Calculated properties

| Crystal | Space group | System | Functional | Result |
|---|---|---|---|---|
| La4RuGaTe2 | #166 | (01-12) surface | r2SCAN meta-GGA | γ_surf 0.69 J m-2 |
| KSr2NClF | #156 | - | the study of doping limits (r2SCAN, against HSE06's band edges) | p-type Fermi level limit above E_v 1.01 eV; E_C − E_F at the n-type doping limit 0.64 eV; lesser of the p-type doping limit above E_V and the n-type doping limit below E_C 0.64 eV |